First-principles data

r²SCAN+rVV10 predicts that BiPaS4 (space group C2/m) has a shear modulus G of 17.1 GPa, an E of 43.4 GPa, a negative ratio of transverse to axial strain of 0.27, a density of 5.77 g cm⁻³, a K of 22.8 GPa and a universal anisotropy index A^U of 5.7. DFT (r2SCAN) predicts that Na2Mg(SeO4)2·2H2O (space group P-1) has a shear modulus G of 25.3 GPa, an E of 64.0 GPa, a negative ratio of transverse to axial strain of 0.27, a density of 3.17 g cm⁻³, a K of 44.4 GPa and a universal anisotropy index A^U of 0.89. DFT (r2SCAN) predicts that MgNbNi2Sn2 (space group R3m) has a shear modulus G of 55.3 GPa, an E of 143 GPa, a negative ratio of transverse to axial strain of 0.29, a density of 7.21 g cm⁻³, a K of 114 GPa and a universal anisotropy index A^U of 0.11. DFT (r2SCAN) predicts that As4NiRu3 (space group Pm) has a shear modulus G of 80.4 GPa, an E of 209 GPa, a negative ratio of transverse to axial strain of 0.30, a density of 9.14 g cm⁻³, a K of 176 GPa and a universal anisotropy index A^U of 0.14. DFT (r2SCAN) predicts that Al4Ga2Zn (space group R-3m) has a shear modulus G of 21.6 GPa, an E of 59.4 GPa, a negative ratio of transverse to axial strain of 0.38, a density of 4.63 g cm⁻³, a K of 81.1 GPa and a universal anisotropy index A^U of 0.04. DFT (r2SCAN) gives Cr2HfMgS6 (space group R3) a shear modulus G of 45.9 GPa, an E of 118 GPa, a negative ratio of transverse to axial strain of 0.28, a density of 4.39 g cm⁻³, a K of 90.7 GPa and a universal anisotropy index A^U of 0.20. r²SCAN+U predicts that Cr2MnO8Ta (space group Cmmm) has a shear modulus G of 114 GPa, an E of 293 GPa, a negative ratio of transverse to axial strain of 0.29, a density of 6.39 g cm⁻³, a K of 225 GPa and a universal anisotropy index A^U of 1.7. r²SCAN+rVV10 predicts that Cs3O4Sb (space group Pnma) has a shear modulus G of 12.2 GPa, an E of 32.4 GPa, a negative ratio of transverse to axial strain of 0.33, a density of 4.89 g cm⁻³, a K of 31.4 GPa and a universal anisotropy index A^U of 0.11. DFT (r2SCAN) predicts that HfScSi2 (space group Amm2) has a shear modulus G of 86.7 GPa, an E of 213 GPa, a negative ratio of transverse to axial strain of 0.23, a density of 6.68 g cm⁻³, a K of 132 GPa and a universal anisotropy index A^U of 0.74. r²SCAN+rVV10 gives AgAsCu2Te4 (space group I-42m) a shear modulus G of 18.7 GPa, an E of 50.5 GPa, a negative ratio of transverse to axial strain of 0.35, a density of 6.18 g cm⁻³, a K of 55.7 GPa and a universal anisotropy index A^U of 0.97. DFT (r2SCAN) gives GdGeNi (space group Pnma) a shear modulus G of 58.0 GPa, an E of 147 GPa, a negative ratio of transverse to axial strain of 0.27, a density of 8.87 g cm⁻³, a K of 104 GPa and a universal anisotropy index A^U of 0.25. DFT (r2SCAN) gives GaNbPt (space group P63/mmc) a shear modulus G of 67.9 GPa, an E of 183 GPa, a negative ratio of transverse to axial strain of 0.35, a density of 12.6 g cm⁻³, a K of 202 GPa and a universal anisotropy index A^U of 0.50. DFT (r2SCAN) predicts that HfNTi4 (space group C2/c) has a shear modulus G of 74.1 GPa, an E of 189 GPa, a negative ratio of transverse to axial strain of 0.28, a density of 6.72 g cm⁻³, a K of 141 GPa and a universal anisotropy index A^U of 0.25. r²SCAN+U predicts that Magnéli phase O9Ti5 has a shear modulus G of 88.3 GPa, an E of 229 GPa, a negative ratio of transverse to axial strain of 0.30, a density of 4.25 g cm⁻³, a K of 186 GPa and a universal anisotropy index A^U of 0.31. In experiments on O9Ti5 (P-1), the density is 4.31 g/cm³ (triclinic, X-ray density). DFT (r2SCAN) gives Y4AuGa3 (space group Pmm2) a shear modulus G of 40.3 GPa, an E of 103 GPa, a negative ratio of transverse to axial strain of 0.27, a density of 6.59 g cm⁻³, a K of 75.2 GPa and a universal anisotropy index A^U of 0.97. DFT (r2SCAN) predicts that Ir2MgMn (space group P4/mmm) has a shear modulus G of 107 GPa, an E of 270 GPa, a negative ratio of transverse to axial strain of 0.26, a density of 13.7 g cm⁻³, a K of 191 GPa and a universal anisotropy index A^U of 0.67.